Computed values

| Crystal | Symmetry | Method | Remark | Energy of mixing from Ba2MgP2 and Sr2MgP2 in the Cmc21 structure [meV/atom] |
|---|---|---|---|---|
| BaSrMgP2 | Cm | DFT-LDA | doubtful: it includes the strain energy of another functional's geometry | 9.290 |